DFT results

GGA-PBE gives Al₂NP (space group R3m) ((0001) biaxial strain ε∥ = +0.75%, ordered-cell indexing) a lattice constant a of 3.507 Å and a lattice constant c of 17.42 Å.

GGA-PBE predicts that the (110) surface plane of Ti₄CN₃ (space group P4/mmm) (10.7 Å thick) has a mean distance to the nearest neighbour of 2.078 Å, a distance between the film's outermost nuclei of 8.743 Å and a shortest distance between two atoms of 2.000 Å.

r²SCAN gives a neutral iron-site vacancy (VFe) in CoFe (space group P2₁/m) (iron-rich, 32 atoms/cell) a formation energy of 2.15 eV.

PBE+D3(BJ) gives a sheet of beta-InSe (space group P63/mmc) (2 layers) an ionization potential of 5.67 eV.

GGA-PBEsol gives the (111) surface plane of MoIr₃ (space group Pm-3m) (4.4 Å thick) a work function of 5.27 eV.

HSE06+D3(BJ) predicts that Al₅GaP₆ (space group P31m) has a calculated band gap of 2.49 eV.

GGA-PBE gives Ag substituting for Ni in PtNi2 (space group P-3m1) (under -3% of biaxial strain in the (0001) plane ({111} on the underlying cubic axes), 25% Ag) a density of states within about 0.4 eV of the Fermi level of 1.174 states/eV per atom, a spin polarisation near the Fermi level of -56.39 %, a net spin moment of the cell of 2.305 μB and a largest spin moment on one atom of 0.784 μB.

MACE-MPA-0 (machine-learned potential) predicts that a neutral aluminum-on-phosphorus antisite defect (AlP) in zinc-blende AlP (space group F-43m) (phosphorus-rich, 54 atoms/cell) has a formation energy of 4.45 eV.

DFT-LDA gives a 2D form of Ge₂P₂Te (space group P-3m1) (1 layer thick) a work function of 4.97 eV.

optB88-vdW predicts that a neutral indium-on-manganese antisite defect (InMn) in LiMn₂InTe₄ (space group I-42m) (relative to the pure elements, supercell of 32 atoms) (remark: doubtful: it includes the strain energy of another functional's geometry) has a formation energy of -0.04 eV.

GGA-PBE predicts that the (001) surface plane of Fe₃Ni₂ (space group Immm) (20.0 Å thick) has a surface energy of 2.19 J/m².

DFT-LDA predicts that the (100) surface of In2GaN3 (space group Cmc21) (10.4 Å film) has an ionization potential of 5.42 eV.

MS2 predicts that ordered Zr₀.₅Ti₀.₅C (space group R-3m) has a density of states within about 0.4 eV of the Fermi level of 0.151 states/eV per atom.

GGA-PBEsol gives a neutral gallium-site vacancy (VGa) in CsGaS₂-mC16 (relative to the pure elements, supercell of 32 atoms) (remark: doubtful: it includes the strain energy of another functional's geometry) a formation energy of 4.10 eV.

PBE+U gives the (110) surface plane of ordered Hf₀.₅Ti₀.₅O₂ (space group C2/m) (3.6 Å thick) an electron affinity of 3.24 eV.

GGA-PBE gives MgIn₂TiN₄ (space group P-6m2) a volume of 13.6 Å³ per atom.

SevenNet-l3i5 (machine-learned potential) gives a neutral germanium-site vacancy (VGe) (site 3 of 15) in ordered Sn₀.₀₆₂₅Ge₀.₉₃₇₅ (space group P3m1) (tin-rich, 48 atoms/cell) a formation energy of 1.61 eV.

optB88-vdW gives a 2D form of ordered SnPtS₃.₅Se₀.₅ (space group Cm) (number of layers: 2) a hole mass (harmonic mean over directions) of 1.197 m_e.

HSE gives the (100) surface plane of bronze-phase TiO₂ (11.7 Å thick) a calculated smallest direct gap of 4.503 eV. In the lab, bulk TiO2 (anatase, I41/amd) shows a smallest direct gap of 3.5 eV.

PW91 predicts that ordered ZnSn₀.₅Si₀.₅N₂ (space group Pc) has a formation energy of -0.35 eV per atom.

SevenNet-0 (machine-learned potential) gives the (11-20) surface of delafossite CuInO2 (space group R-3m) (6.7 Å film) a surface energy of 0.72 J/m².

GGA-PBEsol gives the (110) surface plane of NiCuAl₂ (space group P4/mmm) (8.2 Å thick) a work function of 4.78 eV.

PBE+D3(BJ) predicts that a 2D form of CeTe₃ (space group Cmcm) (number of layers: 2) has a largest spin moment on one atom of 0.664 μB.

r²SCAN gives a cobalt atom occupying a platinum lattice site (CoPt) in geversite (PtSb₂) (1 out of 8) a substitution energy of 1.59 eV.